DFT results

| compound | space group | functional | magnetic moment [μ_B/atom] |
|---|---|---|---|
| orthorhombic ZnCa2P2 | #59 | r2SCAN meta-GGA | 0.00 |